First-principles data

formula & symmetry & system & method & result \\
\hline
elpasolite Cs$_{2}$NaScF$_{6}$ & Fm$\bar{3}$m & - & r2SCAN & calculated density 4.33 g/cm3; ΔE vs. competing phases -34 meV/atom; cohesive energy per atom 4.76 eV/atom \\
Hf$_{3}$Te$_{4}$ & P6$_{3}$/m & - & r2SCAN & calculated density 8.48 g/cm3; ΔE vs. competing phases 13 meV/atom; cohesive energy per atom 4.90 eV/atom; DOS at E$_{F}$ 0.32 per eV per atom \\
Y$_{2}$Cu$_{2}$O$_{5}$ & Pna2$_{1}$ & - & r2SCAN+U & max. AM spin splitting 0.07 eV; average AM spin splitting 0.005 eV; energy of the lowest non-altermagnetic order relative to the lowest altermagnetic order 0.2 meV per magnetic atom \\
RhAg$_{8}$ & I4/mmm & (1 1 0) slab & r2SCAN & E$_{vac}$ − E$_{F}$ 4.25 eV \\
HgAsP & R3m & - & r2SCAN+rVV10 & magnetic moment per atom 0.00 μB per atom \\
Ti$_{3}$NiO & Cmcm & - & r2SCAN & bulk modulus B 188 GPa \\
ordered Ga$_{0.25}$Al$_{0.75}$N & Pm & - & an optimally tuned hybrid (PBE-based) & tuned short-range exact-exchange mixing parameter 26.3 %; spread of the WF selected for tuning 1.36 Å² \\
Li6MgI8 & Fm-3m & (110) surface & r2SCAN & E$_{surf}$ 0.18 J m-2 \\
Ti$_{3}$Ta$_{2}$B$_{6}$ & Cmmm & - & r2SCAN & magnetic moment per atom 0.00 μB per atom \\
TiMnPt$_{2}$ & P4/mmm & - & r2SCAN & maximum on-site magnetic moment 4.08 Bohr magnetons; saturation magnetisation μ_0M_s 0.13 T; magnitude of the spin polarization at the Fermi level 20 %; energy by which FM order is favored over the best competing order -131 meV per magnetic atom \\
Th2NiC2 & I4/mmm & - & r2SCAN & volume per atom 17.5 Å^3/atom \\
MgTa$_{3}$Ru$_{4}$ & Pmmm & (0 1 1) slab & r2SCAN & E$_{vac}$ − E$_{F}$ 3.74 eV \\